First-principles data

| Formula | Space group | Functional | Formation energy [eV per atom] |
|---|---|---|---|
| Sr-Ag-In compound Sr2Ag2In | #127 | r²SCAN | -0.3 |
| Ca2PtZn7 | P-4m2 | r²SCAN | -0.4 |